With PBEsol, we obtain for TiSiC2 [P3m1] a bulk modulus B0 of 180 GPa.
Experiment gives ZnSe (F-43m) a static permittivity of 9.1 (clamped). With LDA, we obtain for ZnSe (remark: doubtful) a static k value of 10.1.
With r2SCAN, we obtain for LaInO3 [P63/mmc] (under 16 GPa) a theoretical minimum direct energy gap of 3.450 eV.
Calculations on CaAg5Mg [I-4m2] with PET-OMAD-S (machine-learned potential) yield a G_VRH of 27.11 GPa, an E_VRH of 72.33 GPa, an elastic tensor component C11 of 109.3 GPa, an elastic tensor component C12 of 62.58 GPa, an elastic tensor component C13 of 44.78 GPa and an elastic tensor component C33 of 131.4 GPa.
Calculations on InGaZnO4 [R3m] (-2% biaxial strain in the (0001) plane) with vdW-DF3-opt2 yield a V/N of 11.6 A^3/atom.
With PBEsol, we obtain for CsCl-type KH (-2.4% equibiaxial strain in (001)) (remark: without LO-TO splitting) a maximum zone-center phonon frequency (no LO-TO splitting) of 478 1/cm.
With AM05, we obtain for In3GaN3Sb [Cm] (remark: doubtful) a mean density of states in a window of roughly ±0.4 eV centred on EF of 0.191 states/eV per atom.
Calculations on HfSiO4 [I41/amd] (+1% biaxial strain in the (100) plane) with RS-DDH yield a theoretical minimum direct energy gap of 8.413 eV.
With r2SCAN, we obtain for SrAcInO4 [I4mm] an E_form of -2.79 eV atom⁻¹.
With PBE0, we obtain for Hf3Ge3N8 [R-3m] (-3% equibiaxial strain in (11-20)) a theoretical E_gap of 3.13 eV.
With PET-OMAD-S (machine-learned potential), we obtain for Ti2VCN2 [I4/mmm] a G_VRH of 177.0 GPa, an E_VRH of 437.2 GPa, an elastic tensor component C11 of 536.5 GPa, an elastic tensor component C12 of 203.5 GPa, an elastic tensor component C13 of 126.3 GPa and an elastic tensor component C33 of 500.2 GPa.
With r2SCAN, we obtain for Zr3TiO8 [P-43m] (+1.6% equibiaxial strain in (001)) a V/N of 11.1 A^3/atom.
With r2SCAN+D3(BJ), we obtain for Rh3Cu2In [P4/mmm] (with the lattice vectors of Rh3Zn2In) a mean density of states in a window of roughly ±0.2 eV centred on EF of 0.820 states/eV per atom, a spin polarisation near the Fermi level of -43.92 % and a maximum site-projected spin moment of 0.930 Bohr magnetons.
Calculations on ZrTi2S2Se4 [C2] with rVV10 yield a mean Ti-site bond distance (CN = 6) of 2.554 Å.
When BeSeO4 (phase not stated) is measured, the formation enthalpy is -892.4 kJ/mol (298 K). Calculations on BeSeO4 [I-4] with LDA yield an E_form of -1.55 eV atom⁻¹.
With PBEsol, we obtain for CaAlLaGa [F-43m] a min. optical phonon freq. at Γ (imag. as negative) of 115.1 1/cm, an e-ph coupling constant of 0.770 and a 300 K electron mean free path of 3.067 nm.